Calculated properties

fluorinated (010)-oriented beta-phase Ga2O3, fluorine areal density 11.6×10¹⁴ cm⁻², reaction Ga(HCOO)2* + F* + HCOOH(g) → Ga(HCOO)3* + HF(g) at a top Ga atom (originally bonded to 3 F and 2 O), cell area 1.37 nm² by HSE06-D3(BJ)//r2SCAN+rVV10 (remark: not checked against measurements; a state may be metastable; the surface is metastable, as it has a lower form) -> reaction energy of the ligand's uptake 0.12 eV
ThCr2Si2-type ScCo2Si2 by r2SCAN meta-GGA (remark: not checked against measurements) -> squared Drude plasma energy (along a) 12.5 eV², squared Drude plasma energy (along c) 26.4 eV²